* splitting of surface-bound HCl into chlorine and hydrogen adatoms on the (110) face of molybdenum precovered with 5.3 carbon atoms per square nanometer, simulation cell of 1.12 nm² in the surface plane: harmonic transition-state theory on r2SCAN+rVV10//rev-vdW-DF2 (remark: the same calculation in rev-vdW-DF2 missed its lab check on clean surfaces' barriers; the surface itself rearranges; the layer rearranges into a lower form than its reference; the layer has a lower arrangement that the search missed; the saddle is mainly another motion than the bond's breaking) base-10 logarithm of the per-site reverse rate constant in s⁻¹ at 300 °C and unit coverages -9.6
* SiHOH* → OH* + SiH* on Si-terminated tetragonal MoSi2(112): harmonic transition-state theory on optB88-vdW//rev-vdW-DF2 (remark: the same calculation in rev-vdW-DF2 missed its lab check on barriers; the surface itself rearranges) base-10 logarithm of the per-site reverse rate constant in s⁻¹ at 300 °C and unit coverages 6.9
* Langmuir–Hinshelwood step Al(CH3)3* + RuCl2(CO)3* → Al(CH3)3Cl* + RuCl(CO)3* on Ru(0001): harmonic transition-state theory on rev-vdW-DF2 (remark: this method missed its lab check on barriers; a bond is so stretched that an adsorbate may be little more than its pieces; only an estimate, as no saddle converged; further bonds break past the saddle) base-10 logarithm of the per-site reverse rate constant in s⁻¹ at 300 °C and unit coverages -1.0